DD-RSH-CAM run on hexagonal BN, W interstitial (Wᵢ) (remark: a lower state may be missing; this method missed its lab check on levels) finished: zero phonon line (hole capture at charge 0) = 3.54 eV, relaxation energy (hole capture at charge 0) = 0.31 eV, mean phonon energy (hole capture at charge 0) = 135 meV, lower bound on the Huang Rhys factor (hole capture at charge 0) = 2.3, classical barrier to nonradiative capture (hole capture at charge 0) = 8.49 eV, emission peak if radiative (hole capture at charge 0) = 3.23 eV
HSE06 run on 2H-S₂W (P6₃/mmc), substitutional Rh impurity at the W site (Rh_{W}) finished: zero phonon line (electron capture at charge 0) = 0.88 eV, relaxation energy (electron capture at charge 0) = 0.14 eV, mean phonon energy (electron capture at charge 0) = 20 meV, lower bound on the Huang Rhys factor (electron capture at charge 0) = 6.8, classical barrier to nonradiative capture (electron capture at charge 0) = 1.01 eV, emission peak if radiative (electron capture at charge 0) = 0.75 eV
DD-RSH-CAM run on wurtzite CdSe (P63mc), C on Se's site finished: zero phonon line (hole capture at charge -1) = 1.13 eV, relaxation energy (hole capture at charge -1) = 0.50 eV, mean phonon energy (hole capture at charge -1) = 19 meV, lower bound on the Huang Rhys factor (hole capture at charge -1) = 26.3, classical barrier to nonradiative capture (hole capture at charge -1) = 0.20 eV, emission peak if radiative (hole capture at charge -1) = 0.63 eV
r²SCAN with HSE06 band edges run on sinoite (N₂OSi₂), substitutional As impurity at the Si site (As_{Si}) (remark: this method missed its lab check on levels) finished: zero phonon line (hole capture at charge -1) = 3.54 eV, relaxation energy (hole capture at charge -1) = 1.26 eV, mean phonon energy (hole capture at charge -1) = 72 meV, lower bound on the Huang Rhys factor (hole capture at charge -1) = 17.4, classical barrier to nonradiative capture (hole capture at charge -1) = 1.03 eV, emission width at 300 K (hole capture at charge -1) = 0.76 eV
HSE06 run on Al₇InN₈ (Cm), substitutional Ni impurity at the Al site (Ni_{Al}), an ordered alloy, on the 2a site with 4 N neighbours at a mean 1.91 Å (remark: this method missed its lab check on levels) finished: zero phonon line (electron capture at charge 0) = 2.70 eV, relaxation energy (electron capture at charge 0) = 0.65 eV, mean phonon energy (electron capture at charge 0) = 84 meV, lower bound on the Huang Rhys factor (electron capture at charge 0) = 7.7, classical barrier to nonradiative capture (electron capture at charge 0) = 1.62 eV, emission peak if radiative (electron capture at charge 0) = 2.05 eV
r²SCAN with HSE06 band edges run on rutile TiO2 (P42/mnm), interstitial Mo (remark: a lower state may be missing; the guest may have taken a host atom's site; an unsure finite-size correction) finished: zero phonon line (hole capture at charge +5) = 2.37 eV, relaxation energy (hole capture at charge +5) = 0.80 eV, mean phonon energy (hole capture at charge +5) = 69 meV, classical barrier to nonradiative capture (hole capture at charge +5) = 0.76 eV, emission width at 300 K (hole capture at charge +5) = 0.59 eV
DD-RSH-CAM run on β-Si3N4 (P63/m), Ti on Si's site (remark: this method missed its lab check on levels) finished: zero phonon line (hole capture at charge -1) = 3.99 eV, relaxation energy (hole capture at charge -1) = 0.84 eV, mean phonon energy (hole capture at charge -1) = 110 meV, lower bound on the Huang Rhys factor (hole capture at charge -1) = 7.6, classical barrier to nonradiative capture (hole capture at charge -1) = 2.94 eV, emission peak if radiative (hole capture at charge -1) = 3.15 eV
DD-RSH-CAM run on bixbyite Dy2O3, B-for-Dy substitution, lattice site of multiplicity 8 and Wyckoff letter a, bonded to 6 O, bond lengths averaging 2.28 Å finished: zero phonon line (electron capture at charge +1) = 4.52 eV, relaxation energy (electron capture at charge +1) = 1.33 eV, mean phonon energy (electron capture at charge +1) = 45 meV, lower bound on the Huang Rhys factor (electron capture at charge +1) = 29.6, classical barrier to nonradiative capture (electron capture at charge +1) = 1.91 eV, emission peak if radiative (electron capture at charge +1) = 3.19 eV